The band of the bend of OH bonded to Hf and Si (one mode per cell) at the reacting site after the step O-H* + HfCp(NMe2)3 → O-Hf(NMe2)3* + CpH on hydroxylated α-cristobalite SiO2(101) (single silanols, 4.9 OH/nm²) (computational cell 1.6 nm² in area) was studied in PBEsol (remark: not checked against measurements; the product may have lower forms), where its integrated IR absorption intensity per cell, polarised along the surface normal equals 20 km/mol.